Compound, Symmetry, System, Functional, Remark, Result
PbCd5S6, #6, "neutral Cd-site vacancy (site 3 of 5), 24-atom cell", DFT (r2SCAN), -, average outward breathing displacement of the defect's nearest neighbours -0.052 Å; max. displacement of host atoms 0.481 Å
kagome KV3Sb5, -, "Bi substituting for Sb (6-fold site), 1 in 15", r2SCAN+rVV10, -, DOS near E_F (about ±0.4 eV) 0.582 states/eV per atom
Ge3P4, P-43m, "neutral Cu interstitial, 28-atom cell", hybrid DFT (HSE06), -, computed largest eigenvalue gap in the neighborhood of the Fermi level 0.720 eV; computed gap between the highest occupied and lowest unoccupied levels 0.000 eV
(11-20)-oriented YZrHCl surface, #160, 5.3 Å film, DFT (r2SCAN), doubtful: it includes the strain energy of another functional's geometry, surface energy σ 0.86 J m⁻²